DFT (r2SCAN) gives rhombohedral Cl4InNa3 (space group R3m) (metal: Na) a cathodic limit vs. Na of 2.23 V, a gravimetric sodium storage capacity in the initial reduction step of 82 mAh/g, an oxidative decomposition voltage relative to sodium metal of 2.38 V and a theoretical Na capacity of the first oxidation plateau of 165 mAh/g.